At the r²SCAN+rVV10 level, the PdAg$_2$(001) surface [I4/mmm] shows a surface energy per unit area of 1.4 J/m². At the r²SCAN+rVV10 level, ordered Ge$_{0.075}$Si$_{0.925}$C [Cm] shows a bulk modulus B$_0$ of 227 GPa. According to r²SCAN+U+rVV10, Pb$_2$NiF$_6$ [P$\bar{3}$] has an elastic shear modulus of 32 GPa and a Young's modulus (Y) of 84 GPa. According to r²SCAN, the TaPd$_4$PtAu$_4$(010) surface [Cmmm] has a surface energy per unit area of 0.9 J/m². At the r²SCAN+rVV10 level, Ag2O3 [Fdd2] shows a net magnetic moment μ of 0.0 Bohr magnetons per atom. According to r²SCAN, Ca$_3$Pd$_{12}$Ag [Im$\bar{3}$m] has an elastic shear modulus of 36 GPa and a Young's modulus (Y) of 98 GPa. According to r²SCAN, the ThPt$_5$Si(112) surface [P4/mmm] has a work function Φ of 4.6 eV. At the the study of a defect in DD-RSH-CAM (with r²SCAN's lattice and size correction) level, V$_\text{N}$ in LiMgBN$_2$ [I$\bar{4}$m2] shows a donor ionization energy of the anion vacancy relative to the conduction band edge from DD-RSH-CAM of 0.97 eV and a deepest defect level from the nearest band edge (DD-RSH-CAM) of 0.97 eV. According to r²SCAN, Sc2Hf2ZrN5 [I4/mmm] has a bulk modulus B$_0$ of 252 GPa. According to HSE, Rb$_2$Sr$_2$Ca$_5$ [P4/nmm] has a computed bandgap of 0.0 eV. At the a fit to the RPA's screening (on r²SCAN's bands) level, In$_7$AsP$_6$ [R3] shows a screening wavenumber of 1.18 Å⁻¹. At the r²SCAN level, the La$_2$RuCu$_2$(010) surface [Cmcm] shows a surface energy per unit area of 0.7 J/m². According to HSE, Sr$_3$AsCl$_3$ [Pm$\bar{3}$m] has a computed bandgap of 2.4 eV. According to DD-r²SCANH with spin-orbit coupling, Li2TiTeO6 [Pnn2] has an offset of the lowest direct gap above the band gap computed with DD-r²SCANH of 0.00 eV. According to r²SCAN, NiPt$_2$Hg$_2$ [I4/mmm] has a ρ of 16.63 g/cm^3, an E$_{compound}$ − E$_{competing}$ phases of 152 meV/atom, a cohesive energy of 3.38 eV per atom and a total DOS at the Fermi energy of 0.65 per eV per atom. According to HSE, Sr$_2$Al$_2$S$_5$ [C2/c] has a computed minimum direct band gap of 4.49 eV, a computed band gap in the presence of spin-orbit coupling of 4.42 eV, a ρ of 2.97 g/cm^3 and an E$_{compound}$ − E$_{competing}$ phases of 39 meV/atom.